Calculated properties

With rev-vdW-DF2, we obtain for HfZrTi2Se2Te6 (space group Pm) ((1,1) superlattice) a theoretical bandgap energy of 0.00 eV.